formula & functional & remark & energy change of the surface reaction, each species adsorbed on its own [eV] \\
\hline
the reaction cyclo[C(CH3)CH2CHCHCHCH]* → PhMe* + H* on Mo(110) & r2SCAN+rVV10//rev-vdW-DF2 & not checked against measurements & -0.97 \\
reaction SiClI* → SiCl* + I* on Si-terminated ZrSi2(021) (axes c < a < b) & RPBE//rev-vdW-DF2 & not checked against measurements & -0.96 \\